Computed values

We ran HSE06 (partly with r2SCAN force constants) + T-matrix and Boltzmann transport on a W substitutional on Si in 3C-SiC (F-43m) (q = +1, S = 1/2, no scattering by free electrons or holes) (remark: the same calculation in r2SCAN missed its lab check on dopants that give free carriers; the defect's scattering is probably a little low; leaves out scattering by the defect's spin or reorientation; rough, as it's largely extrapolated to long waves; from a small supercell, whose images affect the defect strongly; the force constants are rough) and found that its lattice thermal conductivity at 300 K for a defect concentration of 1 × 10²¹ cm⁻³ is 43.2 W/mK.
We ran PBEsol (partly with r2SCAN force constants) + T-matrix and Boltzmann transport on an As substitutional on Si in beta-Si3N4 (q = -3, As relaxed off-site to a vacancy–interstitial-like geometry, no electron–phonon scattering, defect density 1e20 cm⁻³, isotropic average) (remark: the same calculation in r2SCAN missed its lab check on dopants that give free carriers; the defect's scattering is probably a little low; this method makes the pure crystal's conductivity far too high) and found that its LTC at 300 K with a 20 nm boundary MFP is 13.8 W/mK, its LTC at 300 K with a 100 nm boundary MFP is 22.1 W/mK and its LTC at 300 K with a 1000 nm boundary MFP is 31.9 W/mK.
We ran HSE06 (partly with r2SCAN force constants) + T-matrix and Boltzmann transport on a Pb substitutional on Zn in wurtzite ZnO (isotropic average, with 1e20 neutral defects per cm³) (remark: the same calculation in r2SCAN missed its lab check) and found that its lattice thermal conductivity κL at 300 K in the mass-only approximation for defect scattering is 32.4 W/mK and its lattice thermal conductivity at 300 K with defect scattering from force-constant changes only is 31.9 W/mK.
We ran PBEsol (partly with r2SCAN force constants) + T-matrix and Boltzmann transport on a Fe substitutional on Ga in alpha-Ga2O3 (R-3c) (defect conc. 1E20/cm3, q = +2, 3 unpaired e⁻, directional avg., excl. free-carrier scattering) (remark: the same calculation in r2SCAN missed its lab check on dopants that give free carriers; the defect's scattering is probably a little low; leaves out scattering by the defect's spin or reorientation) and found that its LTC at 300 K with a 20 nm boundary MFP is 5.24 W/mK, its LTC at 300 K with a 100 nm boundary MFP is 7.92 W/mK and its LTC at 300 K with a 1000 nm boundary MFP is 11.6 W/mK.